Simulation summary

formula; case; method; remark; Cl projectile depth at deepest penetration (from the topmost host atom, positive downward) [Å]; projectile–N distance of closest approach [Å]; projectile–Ti distance of closest approach [Å]
clean TiN(100); one impact of a neutral 25 eV Cl atom, impacting along the normal, in-plane distances 1.08 Å from the uppermost N and 1.12 Å from Ti 0.2 Å below the top, at 0 K; r2SCAN molecular dynamics; one trajectory, not a mean; -0.45; 1.74; 1.57